{"compound": "amorphous InGaZnO4 of low density (4.75 g/cm³)", "system": "O atom (neighbours Ga at 1.85 Å (which has 4 O), Zn at 1.94 Å (4 O), In at 2.17 Å (5 O), In at 2.31 Å (5 O)), defect-free, quenched sample 4, 1 eV broadening, energy scale calibrated to ZnO's measured peak", "method": "r²SCAN with half a core hole", "remark": "such values missed their lab check; a learned potential made the glass", "onset of the O K-edge absorption (where the cross-section reaches 0.25 Mb) [eV]": 532.64, "centroid of the O K-edge absorption (over 528 to 548 eV) [eV]": 539.00, "peak energy of the O K-edge absorption (1st of 2 peaks) [eV]": 534.4, "peak energy of the O K-edge absorption (2nd of 2 peaks) [eV]": 537.5}